Computed values

crystal, symmetry, case, method, electronic density of states near the Fermi level (within about 0.4 eV) [states/eV per atom]
ScTi5N6, C2/m, "neutral N vacancy (site 1 of 2), 36-atom cell", GGA-PBEsol, 0.386
Ge3Se5Y8, #166, -, BEEF-vdW, 0.265